Calculated properties

TaCu3 (space group #123), neutral V_Cu center (13-fold site), 32-atom supercell
functional: r²SCAN
mean outward shift of the defect site's first shell of neighbours: -0.035 Å
largest shift of a host atom: 0.158 Å

SrCa2Te3 (space group #71)
functional: vdW-DF3-opt2
lowest optical phonon at the zone centre (negative if imaginary): 66.21 cm⁻¹